DFT results

When a surface Zn atom (bonded to 3 O, and to C of the adsorbate; 0.9 Å below the adsorbate-free surface's top heavy atom) beside intact adsorbed GaEt3 on clean amorphous InGaZnO₄ surface (adsorbed at a surface density of 0.86 × 10¹⁴ per cm²) is calculated with PBEsol ΔSCF on r2SCAN+rVV10 geometries (remark: its lab check passed, but had no case like this; one small patch, and a learned potential made the glass; partly dissociated, with a bond stretched by over 18%; at best metastable, as a reacted form is lower), the Zn 2p3/2 binding energy shift relative to the substrate peak is 0.51 eV.
When a Zn atom (in C2H5Zn; bonded to C, and to 3 O of the surface) of the adsorbed product of the step O-H* + ZnEt2 → O-ZnEt* + C2H6 on hydroxylated α-Al₂O₃(0001) (15.3 bridging OH/nm²) (adsorbed at a surface density of 0.73 × 10¹⁴ per cm²) is calculated with HSE06 ΔSCF on r2SCAN+rVV10 geometries (remark: not checked against measurements; the product may have lower forms), the core-level Zn 2p3/2 binding-energy shift (relative to Zn bonded to 2 C in gaseous ZnEt2) is -2.76 eV.
We ran PBEsol ΔSCF on r2SCAN+rVV10 geometries on a Zn atom (in C2H5O3Zn; bonded to O, and to 2 O of the surface) of the adsorbed product of the step O-ZnEt* + O3 → O-Zn(OOOEt)* (earlier: ZnEt2 binds at O-H and loses Et as C2H6) on hydroxylated (0001) slab of wurtzite ZnO (bridging OH: 5.6 nm⁻²) (adsorbed at a surface density of 0.92 × 10¹⁴ per cm²) (remark: not checked against measurements; the slab has an unscreened polarization field; the product may have lower forms) and found that its core-level Zn 2p3/2 binding-energy shift (relative to Zn bonded to 2 C in gaseous ZnEt2) is -3.46 eV.
We ran r2SCAN ΔSCF on r2SCAN+rVV10 geometries on a Zn atom (bonded to 2 C, and to 2 O of the surface) of intact adsorbed ZnEt2 on hydroxylated monoclinic HfO₂ (1̄11) facet with 2.3 terminal OH and 2.3 μ-OH groups per nm² (adsorbed at a surface density of 0.76 × 10¹⁴ per cm²) (remark: not checked against measurements) and found that its core-level Zn 2p3/2 binding-energy shift (relative to Zn bonded to 2 C in gaseous ZnEt2) is -2.25 eV, its initial-state part of the Zn 2p3/2 shift (relative to Zn bonded to 2 C in gaseous ZnEt2) is -0.92 eV and its final-state (screening) part of the Zn 2p3/2 shift (relative to Zn bonded to 2 C in gaseous ZnEt2) is -1.33 eV.
We ran RPBE ΔSCF on r2SCAN+rVV10 geometries on a Zn atom (bonded to 4 O) of gaseous bis(acetylacetonato)zinc (Zn(acac)2) (isolated molecule) (remark: its lab check passed, but lacked some of these elements) and found that its core-level Zn 2p3/2 binding-energy shift (relative to Zn bonded to 2 C in gaseous ZnMe2) is -1.65 eV.
When a Zn atom (in C2H5Zn; bonded to C, and to 3 Ir of the surface) of reacted ZnEt2 (split into C2H5Zn (on Ir) and C2H5 (on Ir)) on (2×2) phase of fcc-site O on Ir(111) at 1/4 ML coverage (adsorbed at a surface density of 0.98 × 10¹⁴ per cm²) is calculated with r2SCAN ΔSCF on r2SCAN+rVV10 geometries (remark: not checked against measurements; other products may be lower), the core-level Zn 2p3/2 binding-energy shift (relative to Zn bonded to 2 C in gaseous ZnEt2, after adding the adsorbate-free surface's work function) is -1.83 eV, the initial-state part of the Zn 2p3/2 shift (relative to Zn bonded to 2 C in gaseous ZnEt2, after adding the adsorbate-free surface's work function) is 0.99 eV and the final-state (screening) part of the Zn 2p3/2 shift (relative to Zn bonded to 2 C in gaseous ZnEt2, after adding the adsorbate-free surface's work function) is -2.82 eV.
We ran RPBE ΔSCF on r2SCAN+rVV10 geometries on a Zn atom (in C2H5Zn; bonded to C, and to 3 Rh of the surface) of reacted ZnEt2 (split into C2H5Zn (on Rh) and C2H5 (on Rh)) on adsorbate-free Rh(111) (adsorbed at a surface density of 1.01 × 10¹⁴ per cm²) (remark: not checked against measurements; other products may be lower) and found that its core-level Zn 2p3/2 binding-energy shift (relative to Zn bonded to 2 C in gaseous ZnEt2, after adding the adsorbate-free surface's work function) is -2.53 eV.
When a Zn atom (in CH3Zn; bonded to C, and to 3 Cu of the surface) of reacted ZnMe2 (split into CH3Zn (on Cu) and CH3 (on Cu)) on adsorbate-free Cu(111) (adsorbed at a surface density of 1.14 × 10¹⁴ per cm²) is calculated with r2SCAN ΔSCF on r2SCAN+rVV10 geometries (remark: not checked against measurements; other products may be lower), the core-level Zn 2p3/2 binding-energy shift (relative to Zn bonded to 2 C in gaseous ZnMe2, after adding the adsorbate-free surface's work function) is -2.58 eV, the initial-state part of the Zn 2p3/2 shift (relative to Zn bonded to 2 C in gaseous ZnMe2, after adding the adsorbate-free surface's work function) is 0.62 eV and the final-state (screening) part of the Zn 2p3/2 shift (relative to Zn bonded to 2 C in gaseous ZnMe2, after adding the adsorbate-free surface's work function) is -3.20 eV.